Q: What does r²SCAN+D3(BJ)-ATM give for Pt2CuGa (Fm-3m, #225)?
A: The density of states within about 0.2 eV of the Fermi level is 0.442 states/eV per atom and the mean Fermi velocity is 6.731 10⁵ m/s.

Q: What does HSE06 give for B5N3Sb2 (Imm2, #44)?
A: The density of states within about 0.2 eV of the Fermi level is 0.124 states/eV per atom.

Q: What does HSE06 give for Y2ZnPt3 (R-3m)?
A: The density of states within about 0.2 eV of the Fermi level is 0.375 states/eV per atom, the shear modulus (Hill average) is 56.22 GPa, the Young's modulus (Hill average) is 149.3 GPa, the elastic constant C11 is 268.0 GPa, the elastic constant C12 is 75.94 GPa and the elastic constant C13 is 89.28 GPa.

Task: estimate the HISS result for Ti3NbC2N2 (Cmmm, #65).
Answer: density of states within about 0.2 eV of the Fermi level 0.276 states/eV per atom

Q: What does r²SCAN give for Ti5Cr (P-1)?
A: The density of states within about 0.2 eV of the Fermi level is 1.109 states/eV per atom.

Task: estimate the HSE06 result for AlB2-type CaSi2 (P6/mmm, #191) (pressure: 5 GPa).
Answer: density of states within about 0.2 eV of the Fermi level 0.438 states/eV per atom and mean Fermi velocity 6.549 10⁵ m/s

Q: What does rev-vdW-DF2 give for Zr2InZn6 (P6/mmm)?
A: The density of states within about 0.2 eV of the Fermi level is 0.505 states/eV per atom.

Q: What does HSE06 give for Zr2InMg (P4/mmm, #123) (with the lattice vectors of Zr2InAl)?
A: The density of states within about 0.2 eV of the Fermi level is 0.721 states/eV per atom and the mean Fermi velocity is 3.820 10⁵ m/s.

Q: What does WC give for SrCaPt2Ga (Imm2, #44)?
A: The density of states within about 0.2 eV of the Fermi level is 0.399 states/eV per atom.

Task: estimate the N12 result for Sc2AgCu (Cmcm).
Answer: density of states within about 0.2 eV of the Fermi level 0.783 states/eV per atom

Q: What does GGA-PBEsol give for Rh2CuAl2 (P3m1, #156)?
A: The density of states within about 0.2 eV of the Fermi level is 0.370 states/eV per atom, the shear modulus (Hill average) is 48.57 GPa, the Young's modulus (Hill average) is 132.4 GPa, the elastic constant C11 is 233.1 GPa, the elastic constant C12 is 136.8 GPa and the elastic constant C13 is 104.2 GPa.

Task: estimate the mBEEF result for SnPbGe2Te6 (P312, #149) (biaxially strained by -0.5% in the (0001) plane).
Answer: density of states within about 0.2 eV of the Fermi level 0.286 states/eV per atom

Task: estimate the GGA-PBEsol result for Ti3MoCu2 (P-3m1).
Answer: density of states within about 0.2 eV of the Fermi level 1.080 states/eV per atom, shear modulus (Hill average) 39.91 GPa, Young's modulus (Hill average) 110.5 GPa, elastic constant C11 239.4 GPa, elastic constant C12 133.6 GPa and elastic constant C13 102.6 GPa

Q: What does GGA-PBEsol give for CoPt2Cu (Pmmm, #47)?
A: The density of states within about 0.2 eV of the Fermi level is 0.888 states/eV per atom, the mean Fermi velocity is 3.486 10⁵ m/s, the spin polarisation near the Fermi level is -56.48 %, the shear modulus (Hill average) is 100.4 GPa, the Young's modulus (Hill average) is 264.3 GPa and the largest spin moment on one atom is 1.989 μB.

Task: estimate the r²SCAN+rVV10 result for Pd2Cu3 (C2/m, #12).
Answer: density of states within about 0.2 eV of the Fermi level 0.304 states/eV per atom

Q: What does LAK give for Ta3Rh5 (Cmmm, #65) (biaxially strained by +1.6% in the (001) plane)?
A: The density of states within about 0.2 eV of the Fermi level is 0.635 states/eV per atom.